Calculated properties

Formula & System & Method & Remark & Result \\
\hline
4H-silicon carbide & vacancy–N complex (VSi–NC), 4H polytype, charge -2, spin 1/2, on the hexagonal site of C and the quasi-cubic site of Si, about C1 symmetry, nucleus: N with 3 Si at 1.76 to 1.77 Å, part of the defect, 3.49 Å from the atom with the most spin & r²SCAN on HSE06 geometries & in a test radical the isotropic part was over 25% off the all-electron value & isotropic ¹⁴N hyperfine coupling a 0.31 MHz; axial ¹⁴N hyperfine coupling b (A∥ = a + 2b) 0.43 MHz \\
reaction 2 Ni(CH2CHCH2)2(g) + 6 Al(CH3)2Cl(g) → Ni2Al3(s) + 3 Al(CH3)Cl2(g) + 21/2 C2H2(g) + 13 H2(g) & - & rev-vdW-DF2 & this method missed its lab check, putting depositions too far uphill & electronic reaction energy 24.07 eV; reaction free energy with each gas at 1 bar (200 °C) 10.28 eV; reaction free energy with each gas at 1 bar (300 °C) 8.01 eV; reaction free energy with each gas at 1 bar (400 °C) 5.70 eV \\